1. a single Pd adatom at an A step (with a square microfacet) of Ru(0001): transition-state theory on RPBE with PBEsol's prefactor (remark: the same calculation in r2SCAN+rVV10 missed its lab check on barriers) per-path rate constant for adatom hopping on the terrace at 25 °C 4.9e+09 s⁻¹, per-path rate constant for adatom hopping on the terrace at 100 °C 1.7e+10 s⁻¹, per-path rate constant for adatom hopping on the terrace at 250 °C 6.6e+10 s⁻¹